Calculated properties

We ran r2SCAN on tetragonal Ti4IrRh (P4/mmm) and found that its formation energy is -0.73 eV/atom.
When cubic ScIrCoIn (F-43m) is calculated with LDA (remark: doubtful: it includes the strain energy of another functional's geometry), the formation energy is -0.49 eV/atom.
When a two-dimensional crystal of monoclinic NbCrS5 (P2_1/m) (1-layer) is calculated with rVV10, the formation energy is -0.79 eV/atom.
We ran r2SCAN+rVV10 on CsMo3S3 (P63/m) (remark: doubtful: it includes the strain energy of another functional's geometry) and found that its formation energy is -0.99 eV/atom.
We ran HSE06 on AcHO2 (P21) and found that its formation energy is -2.63 eV/atom.
When tetragonal Ag4TeS5 (I4/m) is calculated with LAK, the formation energy is -0.08 eV/atom.
We ran r2SCAN on cubic Cs2InBiI6 (Fm-3m) and found that its formation energy is -1.20 eV/atom.
We ran BEEF-vdW on tetragonal CrTiZrN3 (I4mm) (remark: doubtful: it includes the strain energy of another functional's geometry) and found that its formation energy is -1.21 eV/atom.